Calculated properties

hybrid DFT (HSE06) run on near-interfacial H_i defect in an a-HfO2/a-InGaZn4O7 stack, depth of 5.8 Å in amorphous HfO2 from interface 2, 1 O neighbor(s) in charge state +1, 2 Hf neighbor(s) in charge state -1, E_F = E_VBM of a-InGaZn4O7, referenced to molecular H2 (remark: one site in one model; its depth differs with its charge; not checked against measurements) finished: formation energy for a defect charge of +1 = -3.51 eV